Calculated properties

1T-TiS₂ monolayer, free-standing, with adjacent upper-face and lower-face S vacancies at minimum separation and one Ca atom
functional: RPBE on r²SCAN+rVV10 geometries
remark: the same calculation in r2SCAN+rVV10 missed its lab check; includes a lasting relaxation of the sheet; the empty opening is metastable; the highest hop lies on one face, not in the crossing
E_TS − E_free atom for penetration through the sheet: -2.40 eV
saddle-point energy for permeation through the sheet, relative to an adatom on the pristine sheet: 1.73 eV

one Pt atom adsorbed on 2% biaxially tensile-strained free-standing pristine monolayer 1H-WSe₂
functional: r²SCAN+rVV10
remark: this method missed its lab check; the top is a crossing of two electronic states
E_TS − E_free atom for penetration through the sheet: -1.12 eV
transition-state energy of through-layer migration, bulk platinum as reference: 4.99 eV

one Sc atom on a substrate-free InSe single layer with an isolated Se vacancy in the uppermost Se plane
functional: rev-vdW-DF2 on r²SCAN+rVV10 geometries
remark: the same calculation in r2SCAN+rVV10 missed its lab check
E_TS − E_free atom for penetration through the sheet: -2.78 eV
saddle-point energy for permeation through the sheet, relative to an adatom on the pristine sheet: 0.45 eV

one F atom on free-standing graphene with a six-atom hole (one ring) whose 6 rim atoms each carry one F
functional: r²SCAN+rVV10
remark: r2SCAN+rVV10 missed the one such barrier measured; changing places with one of the sheet's atoms may be far easier; changing places with one of the sheet's atoms is probably far easier
TS energy for crossing the sheet (free-atom reference): 0.20 eV
energy relative to ½ F₂ at the transition state for passing through: 1.05 eV
saddle-point energy for passage through the sheet, relative to the pristine-sheet adatom: 1.72 eV